Calculated properties

r2SCAN+D3(BJ)-ATM run on SnSi2As4 (P-42m), neutral Si interstitial, 28-atom cell finished: calculated HOMO-LUMO energy gap ΔE_HL = 0.000 eV
r2SCAN+rVV10 run on M-YTaO4 (C2/c), Ir substituting for Ta, 1 in 4 finished: calculated HOMO-LUMO energy gap ΔE_HL = 0.364 eV
r2SCANh run on B4PAsSb2 (I-42m, no. 121), neutral vacant B site, cell size N_atoms = 32 finished: calculated HOMO-LUMO energy gap ΔE_HL = 0.000 eV
LDA run on Ga5As3Sb2 (Cm, no. 8), Te on the Sb site, 1 out of 6 finished: calculated HOMO-LUMO energy gap ΔE_HL = 0.000 eV
GAM run on LaCoC2 (P41), Rh substituting for Co, 12.5% Rh finished: calculated HOMO-LUMO energy gap ΔE_HL = 0.075 eV
rVV10 run on Pt2SnTiS8 (P2/m, no. 10), Rh on the Pt site (site 1 of 2), 1 out of 4 finished: calculated HOMO-LUMO energy gap ΔE_HL = 0.000 eV
LDA run on rhombohedral Bi2Se3 (R-3m), Ir substituting for Bi, 1 in 14 finished: calculated HOMO-LUMO energy gap ΔE_HL = 0.161 eV
LDA run on Al3YC3 (P63/mmc, no. 194), Pb on the Al site (3-fold site), 1 out of 18 finished: calculated HOMO-LUMO energy gap ΔE_HL = 0.000 eV
HSE06 run on SnSi2 (P2/m, no. 10), neutral vacant Si site (site 4 of 4), cell size N_atoms = 24 finished: calculated HOMO-LUMO energy gap ΔE_HL = 0.000 eV
PBEsol run on Al6C3N2 (R-3m, no. 166), In on the Al site (next to 1 N), 16.7% In-doped finished: calculated HOMO-LUMO energy gap ΔE_HL = 0.000 eV
PBEsol run on Al3In3P5As (P1, no. 1), neutral vacant P site (site 2 of 5), cell size N_atoms = 24 finished: calculated HOMO-LUMO energy gap ΔE_HL = 0.000 eV
LDA run on beta-MoSi2, C on the Si site, 1 out of 18 finished: calculated HOMO-LUMO energy gap ΔE_HL = 0.000 eV